fluorinated monoclinic HfO2(001), with 7.6 bridging F per nm², then modified (added HF: 0.9 per nm²), recoil ejection of HfF3 from the surface, HfF3 kicked as a unit along the outward surface normal, shared ligands included, bound by 4 Hf-O and 2 F-Hf bonds, Hf 1.74 Å below the topmost atom, 1.06 nm² supercell, T = 0 K; r²SCAN; mean length of its Hf-O bonds to the surface before the kick 2.17 angstrom; mean length of its F-Hf bonds to the surface before the kick 2.08 angstrom; mean hafnium-fluorine bond length within the group before the kick 2.03 angstrom; net charge of the group from Bader analysis before the impulse 0.56 e; Bader effective charge of the struck hafnium atom before momentum transfer 2.72 e; average QTAIM charge of the Hf atoms directly bonded to it before the impulse 2.67 e